Simulation summary

crystal & space group & case & theory & result \\
\hline
W$_5$GeSi$_9$ & Fmm2, orthorhombic & biaxial ε$_∥$ = -1%, (001) plane & MACE-MPA-0 (machine-learned potential) & energy relative to the unstrained cell 5.619 meV/atom; mean in-plane stress, positive in tension -6.705 GPa \\
SnSi$_4$C$_5$ & P3m1, trigonal & uniaxially strained by +2% along [0001], zero transverse strain & GGA-PBE & energy relative to the unstrained cell 6.539 meV/atom; uniaxial stress, positive in tension 8.925 GPa \\
Hf$_4$PtSi$_3$ & Pm, monoclinic & +4.5% biaxial strain parallel to (001), zero out-of-plane strain & PET-OMat-S (machine-learned potential) & energy relative to the unstrained cell 73.47 meV/atom; mean in-plane stress, positive in tension 13.19 GPa \\
CdHgSSe & P3m1, trigonal & biaxial ε$_∥$ = -3%, (0001) plane & PET-OMAD-S (machine-learned potential) & energy relative to the unstrained cell 13.18 meV/atom; mean in-plane stress, positive in tension -2.641 GPa \\
ZrSnO$_4$ & P$\bar{3}$m1, trigonal & biaxial ε$_∥$ = +0.75%, (0001) plane & LDA & energy relative to the unstrained cell 1.936 meV/atom; mean in-plane stress, positive in tension 3.141 GPa \\
cubic perovskite barium titanate & - & -4.5% biaxial strain parallel to (001), zero out-of-plane strain & GGA-PBEsol & energy relative to the unstrained cell 81.02 meV/atom; mean in-plane stress, positive in tension -25.71 GPa \\
AlGa2SbAs2 & P3m1 & +1% biaxial strain in the (10-10) plane & GGA-PBEsol & energy relative to the unstrained cell 1.674 meV/atom; mean in-plane stress, positive in tension 1.202 GPa \\
ScInGaN$_3$ & P3m1, trigonal & uniaxially strained by +2.25% along [1$\bar{1}$00], zero transverse strain & PET-MAD-S 1.6 (machine-learned potential) & energy relative to the unstrained cell 5.248 meV/atom; uniaxial stress, positive in tension 5.336 GPa \\
NbMoV2O8 & Pmmm & -1.6% biaxial strain in the (001) plane & SevenNet-l3i5 (machine-learned potential) & energy relative to the unstrained cell 7.778 meV/atom; mean in-plane stress, positive in tension -7.469 GPa \\
HfTi4Se10 & P-3m1 & +0.8% biaxial strain in the (0001) plane & PBE+D3(BJ) & energy relative to the unstrained cell 0.844 meV/atom; mean in-plane stress, positive in tension 1.071 GPa \\
BaPbSn2O6 & Amm2 & -3% biaxial strain in the (100) plane & PET-OMat-S (machine-learned potential) & energy relative to the unstrained cell 22.91 meV/atom; mean in-plane stress, positive in tension -9.039 GPa \\
MnFeCoNi$_5$ & Pmm2, orthorhombic & +1% biaxial strain parallel to (001), zero out-of-plane strain & MACE-MPA-0 (machine-learned potential) & energy relative to the unstrained cell 2.831 meV/atom; mean in-plane stress, positive in tension 3.910 GPa \\
La2TaNbO8 & C2 & -1.5% biaxial strain in the (100) plane & r²SCAN & energy relative to the unstrained cell 4.092 meV/atom; mean in-plane stress, positive in tension -3.051 GPa \\
WNb3 & P4/mmm & +1.6% biaxial strain in the (100) plane & PET-OMat-S (machine-learned potential) & energy relative to the unstrained cell 2.572 meV/atom; mean in-plane stress, positive in tension 1.683 GPa \\
Eu3GaO & Pm-3m & -1.5% uniaxial strain along [111] & SevenNet-0 (machine-learned potential) & energy relative to the unstrained cell 1.073 meV/atom; uniaxial stress, positive in tension -0.939 GPa \\
Pb$_2$SeTe & Pmc2$_1$, orthorhombic & biaxial ε$_∥$ = +3%, (100) plane & GFN1-xTB (tight binding) & energy relative to the unstrained cell 6.552 meV/atom; mean in-plane stress, positive in tension 1.146 GPa \\